First-principles data

r2SCAN predicts that a Ga atom (with a share of the trapped electrons; neighbours O at 1.86, 1.92 and 2.08 Å; nearest metal Zn at 2.40 Å; 2.67 Å from the defect) at an O vacancy holding one H (charge -1; as H on metal; the missing O was bonded to 3 In and 1 Ga; nearest metals In at 2.2 Å, In at 2.6 Å, Ga at 2.7 Å, In at 2.8 Å and In at 3.3 Å) in amorphous In-Ga-Zn oxide (In:Ga:Zn = 5:1:6) (remark: such values missed their lab check; a learned potential made the glass; it may ionize in a larger cell; metals trap two of the electrons, and in HSE06 such forms are almost never as stable as charge +1) has a quadrupole coupling C_Q of ⁷¹Ga of 24.3 MHz and a field-gradient asymmetry η of 0.24.
r2SCAN predicts that a Ga atom (bonded to 4 O; 3.00 Å from the defect) at interstitial H (charge -1; as a hydroxyl; nearest metals Ga at 2.6 Å, Ga at 2.6 Å, Ga at 2.7 Å, Ga at 2.8 Å and Ga at 3.0 Å) in a-InGaO (In:Ga = 1:5) (remark: such values missed their lab check; a learned potential made the glass; metals trap two of the electrons, and in HSE06 such forms are almost never as stable as charge +1; includes a lasting rearrangement of the glass) has a quadrupole coupling C_Q of ⁷¹Ga of 14.4 MHz and a field-gradient asymmetry η of 0.50.
HSE06 on r2SCAN geometries gives a Ga atom (bonded to 4 O; to 5 O without the defect; 2.32 Å from the defect) at an O vacancy (charge +2; the missing O was bonded to 2 In, 1 Ga and 1 Zn; nearest metals In at 2.3 Å, In at 2.3 Å, Ga at 2.3 Å, Zn at 2.4 Å and Ga at 3.6 Å) in amorphous multicomponent oxide with In, Ga and Zn cations in a mole ratio of 3:2:1 (remark: such values missed their lab check; a learned potential made the glass; includes a lasting rearrangement of the glass) a quadrupole coupling C_Q of ⁷¹Ga of -14.9 MHz.
r2SCAN predicts that a Ga atom (bonded to 4 O; to 5 O without the defect; 3.69 Å from the defect) at an O vacancy with one H 3.9 Å away (charge -1; as H on metal; the missing O was bonded to 2 Ga and 2 Zn; the metals nearest to the vacant site are Ga at 1.4 Å, Ga at 1.7 Å, Ga at 2.1 Å, Ga at 3.0 Å and Ga at 3.6 Å) in a-GaZnO (Ga:Zn = 5:1) (remark: such values missed their lab check; a learned potential made the glass; metals trap two of the electrons) has a quadrupole coupling C_Q of ⁷¹Ga of -18.4 MHz and a field-gradient asymmetry η of 0.74.
LAK on r2SCAN geometries predicts that a Ga atom (bonded to 4 O; 3.67 Å from the defect) at interstitial H (charge -1; as H on metal; nearest metals Ga at 1.6 Å, Zn at 1.9 Å, Ga at 3.0 Å, Ga at 3.3 Å and Ga at 3.6 Å) in a-GaZnO (Ga:Zn = 2:1) (remark: such values missed their lab check; a learned potential made the glass; usually not the lowest form at this charge; includes a lasting rearrangement of the glass; the sign means little, as η is near 1) has a quadrupole coupling C_Q of ⁷¹Ga of 11.9 MHz.
r2SCAN gives a Ga atom (bonded to 4 O at 1.82 to 1.98 Å) in amorphous In-Ga-Zn oxide (In:Ga:Zn = 3:1:1) (defect-free, quenched sample 5) (remark: such values missed their lab check; a learned potential made the glass) a quadrupole coupling C_Q of ⁷¹Ga of 26.3 MHz and a field-gradient asymmetry η of 0.77.
LAK on r2SCAN geometries gives a Ga atom (bonded to 4 O; to 5 O without the defect; 1.86 Å from the defect) at an O vacancy with one H 4.3 Å away (charge +1; as H on metal; the missing O was bonded to 1 In and 2 Ga; the metals nearest to the vacant site are Ga at 1.9 Å, In at 2.0 Å, Ga at 2.3 Å, In at 2.9 Å and Ga at 3.5 Å) in a-InGaO (In:Ga = 1:2) (remark: such values missed their lab check; a learned potential made the glass) a quadrupole coupling C_Q of ⁷¹Ga of 33.8 MHz.
HSE06 on r2SCAN geometries gives a Ga atom (bonded to 4 O; 3.25 Å from the defect) at an O vacancy holding one H (charge -1; as H on metal; the missing O was bonded to 2 In and 2 Zn; nearest metals Zn at 1.9 Å, In at 2.1 Å, Zn at 2.7 Å, In at 3.0 Å and Ga at 3.2 Å) in amorphous multicomponent oxide with In, Ga and Zn cations in a mole ratio of 1:1:2 (remark: such values missed their lab check; a learned potential made the glass; metals trap two of the electrons, and in HSE06 such forms are almost never as stable as charge +1) a quadrupole coupling C_Q of ⁷¹Ga of 16.7 MHz.
r2SCAN gives a Ga atom (bonded to 4 O; 2.69 Å from the defect) at interstitial H (charge -1; as a hydroxyl; nearest metals Ga at 2.4 Å, Ga at 2.7 Å, In at 2.8 Å, In at 3.0 Å and Ga at 3.1 Å) in amorphous multicomponent oxide with In, Ga and Zn cations in a mole ratio of 1:4:1 (remark: such values missed their lab check; a learned potential made the glass; metals trap two of the electrons, and in HSE06 such forms are almost never as stable as charge +1) a quadrupole coupling C_Q of ⁷¹Ga of -17.8 MHz and a field-gradient asymmetry η of 0.39.
r2SCAN predicts that a Ga atom (bonded to 4 O; 3.09 Å from the defect) at an O vacancy with one H 3.7 Å away (charge -1; as H on metal; the missing O was bonded to 1 Ga and 3 Zn; the metals nearest to the vacant site are Ga at 1.3 Å, Ga at 1.7 Å, Zn at 2.3 Å, Zn at 3.3 Å and Zn at 3.4 Å) in amorphous multicomponent oxide with In, Ga and Zn cations in a mole ratio of 1:3:6 (remark: such values missed their lab check; a learned potential made the glass; metals trap two of the electrons, and in HSE06 such forms are almost never as stable as charge +1) has a quadrupole coupling C_Q of ⁷¹Ga of -19.4 MHz and a field-gradient asymmetry η of 0.74.
r2SCAN predicts that a Ga atom (bonded to 4 O at 1.82 to 1.89 Å) (the higher in coupling of 2 such) in a-GaZnO (Ga:Zn = 1:5) (defect-free, melt-quenched sample 7) (remark: such values missed their lab check; a learned potential made the glass) has a quadrupole coupling C_Q of ⁷¹Ga of 12.9 MHz and a field-gradient asymmetry η of 0.79.
LAK on r2SCAN geometries gives a Ga atom (bonded to 4 O; 3.03 Å from the defect) at an O vacancy (charge +2; the missing O was bonded to 3 Ga; nearest metals Ga at 1.9 Å, Ga at 2.4 Å, Ga at 2.7 Å, Ga at 3.0 Å and Ga at 3.2 Å) in a-Ga₂O₃ (remark: such values missed their lab check; a learned potential made the glass) a quadrupole coupling C_Q of ⁷¹Ga of -16.1 MHz.
HSE06 on r2SCAN geometries gives a Ga atom (bonded to 4 O at 1.90 to 1.99 Å) in amorphous multicomponent oxide with In, Ga and Zn cations in a mole ratio of 1:3:2 (defect-free, melt-quenched sample 6) (remark: such values missed their lab check; a learned potential made the glass) a quadrupole coupling C_Q of ⁷¹Ga of 23.3 MHz.
HSE06 on r2SCAN geometries gives a Ga atom (bonded to 4 O; 3.70 Å from the defect) at interstitial H (charge -1; as H on metal; nearest metals In at 1.9 Å, In at 2.3 Å, Ga at 3.0 Å, Ga at 3.1 Å and In at 3.2 Å) in amorphous In-Ga oxide (In:Ga = 2:1) (remark: such values missed their lab check; a learned potential made the glass; usually not the lowest form at this charge; the sign means little, as η is near 1) a quadrupole coupling C_Q of ⁷¹Ga of -14.5 MHz.
LAK on r2SCAN geometries predicts that a Ga atom (bonded to 5 O; 3.63 Å from the defect) at interstitial H (charge +1; as a hydroxyl; nearest metals Zn at 2.3 Å, Zn at 2.4 Å, Zn at 2.6 Å, In at 2.8 Å and Zn at 3.0 Å) in amorphous multicomponent oxide with In, Ga and Zn cations in a mole ratio of 5:1:3 (remark: such values missed their lab check; a learned potential made the glass) has a quadrupole coupling C_Q of ⁷¹Ga of 12.6 MHz.
r2SCAN predicts that a Ga atom (bonded to 5 O at 1.89 to 2.02 Å) in amorphous multicomponent oxide with In, Ga and Zn cations in a mole ratio of 2:1:1 (defect-free, melt-quenched sample 8) (remark: such values missed their lab check; a learned potential made the glass) has a quadrupole coupling C_Q of ⁷¹Ga of 16.7 MHz and a field-gradient asymmetry η of 0.87.
HSE06 on r2SCAN geometries gives a Ga atom (bonded to 5 O; 3.03 Å from the defect) at interstitial H (charge -1; as a hydroxyl; nearest metals Ga at 2.4 Å, In at 2.7 Å, In at 2.8 Å, Ga at 3.0 Å and Ga at 3.1 Å) in amorphous In-Ga oxide (In:Ga = 1:1) (remark: such values missed their lab check; a learned potential made the glass; it may ionize in a larger cell; metals trap two of the electrons, and in HSE06 such forms are almost never as stable as charge +1) a quadrupole coupling C_Q of ⁷¹Ga of 21.0 MHz.
r2SCAN gives a Ga atom (bonded to 4 O at 1.87 to 1.94 Å) in amorphous In-Ga-Zn oxide (In:Ga:Zn = 2:1:3) (defect-free, quenched sample 4) (remark: such values missed their lab check; a learned potential made the glass) a quadrupole coupling C_Q of ⁷¹Ga of 17.8 MHz and a field-gradient asymmetry η of 0.55.
HSE06 on r2SCAN geometries gives a Ga atom (bonded to 5 O and 1 H; to 4 O without the defect; 1.81 Å from the defect) at interstitial H (charge -1; as H on metal; nearest metals Zn at 1.6 Å, Ga at 1.8 Å, Ga at 2.6 Å, Ga at 3.2 Å and In at 3.2 Å) in amorphous multicomponent oxide with In, Ga and Zn cations in a mole ratio of 1:2:1 (remark: such values missed their lab check; a learned potential made the glass; usually not the lowest form at this charge; includes a lasting rearrangement of the glass; the sign means little, as η is near 1) a quadrupole coupling C_Q of ⁷¹Ga of 11.7 MHz.
HSE06 on r2SCAN geometries gives a Ga atom (bonded to 4 O; 3.76 Å from the defect) at interstitial H (charge -1; as H on metal; nearest metals In at 1.7 Å, Zn at 2.7 Å, Zn at 2.9 Å, Ga at 3.3 Å and Ga at 3.8 Å) in amorphous multicomponent oxide with In, Ga and Zn cations in a mole ratio of 2:3:1 (remark: such values missed their lab check; a learned potential made the glass; usually not the lowest form at this charge; includes a lasting rearrangement of the glass) a quadrupole coupling C_Q of ⁷¹Ga of 21.9 MHz.